r2SCAN run on Ag6N2O6SeS (space group R3) finished: softest optical mode frequency at q = 0 (negative if unstable) = 44.86 cm^-1, average electronic part of the relative permittivity = 4.850, orientationally averaged refractive index in the long-wavelength limit = 2.202
rVV10 run on P2S (space group P2_1/m) finished: Γ-point frequency of the computational cell's topmost phonon branch = 461.9 cm^-1
r2SCAN run on Cu2CdSnS2Se2 (space group Fmm2) finished: lattice parameter a = 8.071 angstrom, lattice constant b = 8.078 angstrom, lattice parameter c = 11.20 angstrom, mass per unit volume = 5.281 g/cm³, mean nearest-neighbor separation = 2.387 angstrom
r2SCAN run on InAl3N3Sb (space group Pm) finished: mass per unit volume = 4.627 g/cm³, mean nearest-neighbor separation = 1.991 angstrom, lattice parameter a = 5.259 angstrom, lattice constant b = 3.288 angstrom, lattice parameter c = 7.465 angstrom, lattice angle β of the conventional cell = 91.29 °
PBEsol run on Cu2GaBS4 (space group I-4), ε_[100] = +1.5%, uniaxial (remark: without LO-TO splitting) finished: ω_max(Γ) = 610 cm^-1
r2SCAN run on Y2Pt2Ni intermetallic (space group Immm) finished: direction-averaged Drude plasma frequency = 3.777 eV, orientation-averaged ρλ product = 12.61 10⁻¹⁶ Ω m²
HSE06+D3(BJ) run on In3GaTe2S2 (space group Cm) finished: formation enthalpy = -0.50 eV per atom
r2SCAN run on Sc2TaC2 (scandium tantalum carbide) (space group C2/c) finished: average distance from the Sc site to its 4 nearest neighbors = 2.336 angstrom
PBEsol run on LiAgIn2Se3S (space group P1) finished: directionally averaged hole effective mass (harmonic mean) = 0.327 m_0, modulus of rigidity (Hill average) = 14.30 GPa, Young's modulus (Voigt–Reuss–Hill average) = 38.58 GPa, Γ-point frequency of the computational cell's topmost phonon branch = 366.7 cm^-1, ΔH_mix relative to LiAgIn2S4 (I-4) and LiAgIn2Se4 (I-4) = 1.097 meV atom⁻¹, ν_H = 0.349
r2SCAN run on Pt2NiIn (space group P4/mmm) finished: V/N = 15.2 Å³/atom
PBEsol run on MnFe2Ni intermetallic (space group R-3m) (remark: doubtful) finished: V/N = 10.3 Å³/atom
PBEsol run on Rb2CuF5 (rubidium copper fluoride) (space group P4/mmm) (remark: not the ground state) finished: near-Fermi-level density of states (DOS, window half-width ≈ 0.2 eV) = 0.413 states/eV per atom, spin polarisation in the vicinity of the Fermi level = 79.41 %, maximum site-projected spin moment = 0.579 μ_B
PET-OMAD-S (machine-learned potential) run on magnesium germanide (space group P-62m) finished: structural energy difference relative to the Fm-3m form = 46.84 meV atom⁻¹
PET-OMAD-S (machine-learned potential) run on cadmium silicon arsenide (space group P-4m2) finished: formation enthalpy = -0.02 eV per atom [measured: CdSiAs2 (I-42d): formation enthalpy -74.5 kJ/mol]
r2SCAN run on HfPtNiZn intermetallic (space group F-43m), -1% equibiaxial strain in (111) finished: near-Fermi-level density of states (DOS, window half-width ≈ 0.2 eV) = 0.525 states/eV per atom, ⟨v_F⟩ = 5.421 10⁵ m/s, E_strain = 2.275 meV atom⁻¹, mean in-plane stress σ_∥ (positive = tensile) = -2.259 GPa
PBEsol+D3 run on Sr2AuP (space group R-3m) (remark: doubtful: it relaxed to a cell whose proportions differ from the given one's by over 8%; without LO-TO splitting) finished: ω_max(Γ) = 226 cm^-1